Simulation summary

r2SCAN run on InZn2Rh in I-4m2 finished: bulk modulus B_0 = 134 GPa
r2SCAN run on SnAgLa6 in I4/mmm finished: bulk modulus B_0 = 39 GPa
r2SCAN run on Yb2BaO4 in Pnma finished: bulk modulus B_0 = 130 GPa
r2SCAN+rVV10 run on C7H6HgI2N2 in P21/c finished: bulk modulus B_0 = 12 GPa
r2SCAN run on La3Fe2Si2N3 in I4/mmm finished: bulk modulus B_0 = 135 GPa
r2SCAN run on YLaCa2S4 in P2/m finished: bulk modulus B_0 = 74 GPa
r2SCAN run on Sr3PtIn in C2/m finished: bulk modulus B_0 = 28 GPa
r2SCAN run on AlZn2AgS4 in I-42m finished: bulk modulus B_0 = 75 GPa
r2SCAN run on Al3Pd4Y in R-3m finished: bulk modulus B_0 = 122 GPa
r2SCAN run on TiAu4Zn5 in P4/mmm finished: bulk modulus B_0 = 131 GPa
r2SCAN run on SrCuF6 in R-3m finished: bulk modulus B_0 = 67 GPa
r2SCAN run on La4YS5 in I4/m finished: bulk modulus B_0 = 87 GPa